gaseous Ti(NH3), name: amminetitanium by binary-encounter-Bethe (BEB) theory on Hartree-Fock orbitals with an ωB97M-V threshold (remark: not checked against measurements; Hartree-Fock's electronic state may differ from DFT's) => total electron-impact ionization cross section at 8 eV 3.26 Å², total electron-impact ionization cross section at 10 eV 4.93 Å², total electron-impact ionization cross section at 12 eV 6.10 Å², total electron-impact ionization cross section at 15 eV 7.27 Å², total electron-impact ionization cross section at 20 eV 8.46 Å², total electron-impact ionization cross section at 30 eV 9.58 Å²
gaseous CoCp(CO)2, name: dicarbonyl(cyclopentadienyl)cobalt by binary-encounter-Bethe (BEB) theory on Hartree-Fock orbitals with an ωB97M-V threshold (remark: not checked against measurements; its ionization threshold is unsure; Hartree-Fock's electronic state may differ from DFT's) => total electron-impact ionization cross section at 8 eV 0.111 Å², total electron-impact ionization cross section at 10 eV 0.537 Å², total electron-impact ionization cross section at 12 eV 1.16 Å², total electron-impact ionization cross section at 15 eV 2.26 Å², total electron-impact ionization cross section at 20 eV 5.09 Å², total electron-impact ionization cross section at 30 eV 10.5 Å²
gaseous Co(CO)(NO)(PH3), name: carbonyl(nitrosyl)(phosphine)cobalt by binary-encounter-Bethe (BEB) theory on Hartree-Fock orbitals with an ωB97M-V threshold (remark: not checked against measurements; its ionization threshold is unsure; Hartree-Fock's electronic state may differ from DFT's; spin-contaminated) => total electron-impact ionization cross section at 8 eV 0.0910 Å², total electron-impact ionization cross section at 10 eV 0.334 Å², total electron-impact ionization cross section at 12 eV 0.696 Å², total electron-impact ionization cross section at 15 eV 1.37 Å², total electron-impact ionization cross section at 20 eV 3.27 Å², total electron-impact ionization cross section at 30 eV 6.86 Å²
gaseous Rh(NH3), name: amminerhodium by binary-encounter-Bethe (BEB) theory on Hartree-Fock orbitals with an ωB97M-V threshold (remark: not checked against measurements; Hartree-Fock's electronic state may differ from DFT's) => total electron-impact ionization cross section at 8 eV 0.903 Å², total electron-impact ionization cross section at 10 eV 1.65 Å², total electron-impact ionization cross section at 12 eV 2.58 Å², total electron-impact ionization cross section at 15 eV 3.88 Å², total electron-impact ionization cross section at 20 eV 5.61 Å², total electron-impact ionization cross section at 30 eV 7.85 Å²